Crystal & Space group & Theory & Average distance from the Hg site to its 2 nearest neighbors [Å] \\
\hline
HgCu3O2 & P2 & DFT (r2SCAN) & 2.560 \\